{"compound": "Si", "space_group": "Fd-3m", "system": "Ti on Si's site at the Frank partial of interstitial type, Burgers vector 1/3⟨111⟩, line along ⟨110⟩, fault plane (111), core structure: 5/7 ring, with every atom fourfold, one defect per 15.4 Å of line", "method": "HSE06 on r2SCAN geometries", "remark": "the same calculation in r2SCAN missed its lab check", "binding energy to the dislocation (positive if they attract, Fermi level 0.19 eV above the valence band) [eV]": 1.84, "binding energy to the dislocation (positive if they attract, Fermi level 0.8 eV above the valence band) [eV]": 1.84}